Simulation summary

At the r2SCAN level, an In atom (bonded to 5 O; 2.77 Å from the defect) at an O vacancy holding one H (charge +1; as H on metal; the missing O was bonded to 1 In and 2 Zn; nearest metals Zn at 1.8 Å, In at 2.2 Å, Zn at 2.3 Å, In at 2.8 Å and Ga at 3.1 Å) in amorphous InGaZnO4 (cooled at 270 K/ps) (remark: not checked against measurements; a learned potential made the glass; includes a lasting rearrangement of the glass; without the cell's charged background, about 0.2 eV higher per unit of positive charge; with the core hole its sign may differ) shows an initial-state ΔBE(In 1s) vs. the In mean in the defect-free film of 0.38 eV and a change in the atom's initial-state In 1s binding energy on introducing the defect of 0.13 eV.